initially clean monoclinic HfO2(-111) with 10.7 HBr per nm² adsorbed, 1.31 nm² cell; r2SCAN+rVV10 (remark: a rebuilt layer, which a real surface needn't reach); mean Bader charge of added Br bonded to 1 Hf: -0.65 e; average Br–Hf bond length of added Br bonded to 1 Hf: 2.761 Å